Calculated properties

a (1 1 0)-oriented HfTiGe2Si2 surface [No. 22] (6.4 Å film) was studied in r²SCAN+rVV10, where its average DOS within approximately ±0.2 eV of the Fermi level equals 0.414 states/eV per atom.
The (1 1 0) surface plane of Li-Pd-Sn compound LiPd2Sn [No. 225] (4.5 Å film) was studied in RPBE (remark: doubtful), where its average DOS within approximately ±0.2 eV of the Fermi level equals 0.430 states/eV per atom.
Within PBE, the (1 0 0) surface plane of yttrium boride (YB4) [No. 127] (14.2 Å film) is found to have an average DOS within approximately ±0.2 eV of the Fermi level of 0.223 states/eV per atom.
Within PBEsol, a (0001)-oriented hexagonal close-packed Rh surface (6.5 Å film) is found to have an average DOS within approximately ±0.2 eV of the Fermi level of 2.079 states/eV per atom.
Within PBEsol, the Ni-Cu compound Ni2Cu3 [No. 12] is found to have an average DOS within approximately ±0.2 eV of the Fermi level of 0.800 states/eV per atom.
A (10-10) film of Ti (about 14 Å thick, with Nb for the outermost Ti) was studied in PBEsol, where its average DOS within approximately ±0.2 eV of the Fermi level equals 1.266 states/eV per atom and its largest single-site spin moment (m_max) equals 0.003 Bohr magnetons.
The (11-20) surface plane of nickel indium antimonide (Ni4InSb) [No. 187] (4.3 Å film) was studied in PBE, where its average DOS within approximately ±0.2 eV of the Fermi level equals 1.152 states/eV per atom.
a (1 0 0)-oriented Mn2AlB2 MAB phase surface (5.7 Å film) was studied in PBEsol, where its average DOS within approximately ±0.2 eV of the Fermi level equals 0.548 states/eV per atom, its degree of spin polarisation around E_F equals -25.83 % and its largest single-site spin moment (m_max) equals 2.141 Bohr magnetons.
The (11-20) surface of Hf2Ti2CN3 [R-3m] (7.8 Å film) was studied in PBE, where its average DOS within approximately ±0.2 eV of the Fermi level equals 0.498 states/eV per atom.
The (001) surface of CoCu [P2/m] (6.1 Å film) was studied in WC, where its average DOS within approximately ±0.2 eV of the Fermi level equals 0.999 states/eV per atom, its degree of spin polarisation around E_F equals -67.86 % and its largest single-site spin moment (m_max) equals 1.697 Bohr magnetons.
a (0 1 0)-oriented TaNbAsP surface [No. 44] (10.2 Å film) was studied in optB88-vdW, where its average DOS within approximately ±0.2 eV of the Fermi level equals 0.546 states/eV per atom.
Within r2SCAN, a (1 1 0)-oriented delta-TiH2 surface [No. 225] (14.1 Å film) is found to have an average DOS within approximately ±0.2 eV of the Fermi level of 0.508 states/eV per atom.